{"compound": "Co2P2Ti", "space_group": "P-3m1, trigonal", "method": "GGA-PBEsol", "minimum optical phonon frequency ω_min at the Γ point (imaginary modes negative) [cm^-1]": 181.1}
{"compound": "MgMn2Rh3", "space_group": "P4/mmm", "method": "MACE-MPA-0 (machine-learned potential)", "minimum optical phonon frequency ω_min at the Γ point (imaginary modes negative) [cm^-1]": 100.0}
{"compound": "Cu2Ru3TaTi4", "space_group": "R3m, rhombohedral", "method": "GGA-PBEsol", "minimum optical phonon frequency ω_min at the Γ point (imaginary modes negative) [cm^-1]": 79.83}
{"compound": "In4Sn5", "space_group": "C2/m, monoclinic", "method": "GGA-PBEsol", "minimum optical phonon frequency ω_min at the Γ point (imaginary modes negative) [cm^-1]": 35.47}
{"compound": "Ge2HfRh3", "space_group": "P63/mmc, hexagonal", "method": "PET-MAD-S 1.6 (machine-learned potential)", "minimum optical phonon frequency ω_min at the Γ point (imaginary modes negative) [cm^-1]": 65.40}
{"compound": "CsI5Tl4", "space_group": "Immm, orthorhombic", "method": "GGA-PBEsol", "minimum optical phonon frequency ω_min at the Γ point (imaginary modes negative) [cm^-1]": 12.11}
{"compound": "Sb2SrTi", "space_group": "R-3m, rhombohedral", "method": "GGA-PBEsol", "minimum optical phonon frequency ω_min at the Γ point (imaginary modes negative) [cm^-1]": 108.9}
{"compound": "Al4CuRu", "space_group": "P4/mmm, tetragonal", "method": "PET-OMAD-S (machine-learned potential)", "minimum optical phonon frequency ω_min at the Γ point (imaginary modes negative) [cm^-1]": 129.7}
{"compound": "Co6CuTi5", "space_group": "Immm, orthorhombic", "method": "GGA-PBEsol", "minimum optical phonon frequency ω_min at the Γ point (imaginary modes negative) [cm^-1]": 121.1}
{"compound": "Co5Pt6W", "space_group": "Cmmm, orthorhombic", "method": "EAM (force field)", "minimum optical phonon frequency ω_min at the Γ point (imaginary modes negative) [cm^-1]": 77.80}
{"compound": "CuHfP2", "space_group": "P4/nmm, tetragonal", "method": "WC", "minimum optical phonon frequency ω_min at the Γ point (imaginary modes negative) [cm^-1]": 67.62}
{"compound": "CoMgRhSi", "space_group": "F-43m, cubic", "method": "GGA-PBEsol", "minimum optical phonon frequency ω_min at the Γ point (imaginary modes negative) [cm^-1]": 209.6}